formula  symmetry  functional  formation energy per atom [eV/atom]
RuONCl$_3$  Cmcm, #63  optB86b-vdW  -0.70
V$_3$SiC$_2$  P6$_3$/mmc, #194  r²SCAN  -0.57
DyS$_2$  P2$_1$/c, #14  r2SCAN+rVV10  -2.06
Cu$_6$ZnAl  Fm-3m, #225  r²SCAN  -0.13
TiCr$_2$SiB$_4$  Pmmm, #47  r²SCAN  -0.57
FeNbO$_4$  Pmmn, #59  r2SCAN+U  -2.45
SrAl$_2$O(BO$_3$)$_2$  R-3c, #167  r²SCAN  -3.06
Cs$_5$RbO  Immm, #71  r2SCAN+rVV10  -0.51